substitutional P on the Si site at the Si-terminated CoSi2(111)/Ti(0001) coincidence interface, most stable site, one solute atom per 0.86 nm², matched at 7:12 surface cells, rotated by 10.9°, Ti strained by -2.2% and -2.2% by r²SCAN (remark: an idealized interface, with no sites tried inside the Ti; the partner has distorted; the host has moments that may be an artifact; the interface was relaxed in a higher electronic state) → r_min(P–Co) measured from the solute 2.19 angstrom, r_min(P–Ti) measured from the solute 2.51 angstrom, r_min(P–Si) measured from the solute 2.66 angstrom, Bader charge of the P solute -1.00 e, atomic volume of the P solute (Voronoi) 12.8 Å^3
P on a Si site at the Σ5 (310)[001] symmetric tilt grain boundary of CaF2-type CoSi2, most stable site, one solute atom per 0.89 nm² by r²SCAN → r_min(P–Co) measured from the solute 2.16 angstrom, r_min(P–Si) measured from the solute 2.34 angstrom, Bader charge of the P solute -1.25 e, atomic volume of the P solute (Voronoi) 14.9 Å^3